The reaction 1/2 O2(g) → O(surface) on Ge(111) with a full Cl monolayer, one per outermost Ge, plus 1.6 adsorbed O per nm² (1.25 nm² surface cell) was studied in rev-vdW-DF2//r2SCAN+rVV10 (remark: r2SCAN+rVV10 missed its lab check on metals; a rebuilt layer, which a real surface needn't reach), where its mean differential reaction energy over the range from zero to this coverage equals -1.76 eV and its average reaction energy from 0.8 per nm² to this coverage equals -2.13 eV.
The reaction HF(g) → HF(surface, split or whole) on HF-adsorbed β-Si3N4(0001) (2.7 HF per nm², starting termination 6.0 F and 6.0 NH per nm²) (1.50 nm² surface cell) was studied in RPBE//r2SCAN+rVV10 (remark: not checked against measurements; a rebuilt layer, which a real surface needn't reach), where its average reaction energy from 1.3 per nm² to this coverage equals -0.65 eV.